Simulation summary

Al5CuTi2 (space group Cmmm) by PET-MAD-S 1.6 (machine-learned potential) -> formation energy from the elements -0.43 eV atom⁻¹